- LuPdGe in Imm2, no. 44, r2SCAN-optimized geometry with lattice parameters a < c < b: LAK + Boltzmann transport with a constant mean free path (remark: not checked against measurements) orbital magnetoresistance with the field perpendicular to the current (three-axis average, field × mean free path = 100 T nm) 3.9 %, orbital magnetoresistance with the field perpendicular to the current (three-axis average, field × mean free path = 1000 T nm) 100 %, longitudinal orbital MR (three-axis average, field × mean free path = 100 T nm) 1.4 %, longitudinal orbital MR (three-axis average, field × mean free path = 1000 T nm) 23 %